ZrCoAs (space group F-43m), at 300 K by r2SCAN meta-GGA → wavenumber below which vibrational modes carry 50% of the heat current 129 cm⁻¹, wavenumber below which vibrational modes carry 90% of the heat current 206 cm⁻¹
monoclinic Sc2CaSe4 (space group P2/m), calculated at 300 K by r2SCAN+rVV10 → wavenumber below which vibrational modes carry 50% of the heat current 68 cm⁻¹, wavenumber below which vibrational modes carry 90% of the heat current 155 cm⁻¹
tetragonal MnLa2BaSe5 (space group I4/mcm), calculated at 600 K by r2SCAN+rVV10 → wavenumber below which vibrational modes carry 50% of the heat current 34 cm⁻¹, wavenumber below which vibrational modes carry 90% of the heat current 121 cm⁻¹
monoclinic La4N2Te2Se (space group C2/m), calculated at 600 K by r2SCAN+rVV10 → wavenumber below which vibrational modes carry 50% of the heat current 51 cm⁻¹, wavenumber below which vibrational modes carry 90% of the heat current 342 cm⁻¹
tetragonal PdTb2BaO5 (space group P4/mbm), calculated at 300 K by r2SCAN meta-GGA → wavenumber below which vibrational modes carry 50% of the heat current 63 cm⁻¹, wavenumber below which vibrational modes carry 90% of the heat current 287 cm⁻¹
ZrCl3 (space group C2/m), at 600 K by r2SCAN+rVV10 → wavenumber below which vibrational modes carry 50% of the heat current 40 cm⁻¹, wavenumber below which vibrational modes carry 90% of the heat current 102 cm⁻¹
hexagonal CuCe3GeS7 (space group P63), calculated at 300 K by r2SCAN meta-GGA → wavenumber below which vibrational modes carry 50% of the heat current 36 cm⁻¹, wavenumber below which vibrational modes carry 90% of the heat current 72 cm⁻¹
Cs2Al2Sb2O7 (space group P-3m1), at 300 K by r2SCAN meta-GGA → wavenumber below which vibrational modes carry 50% of the heat current 45 cm⁻¹, wavenumber below which vibrational modes carry 90% of the heat current 181 cm⁻¹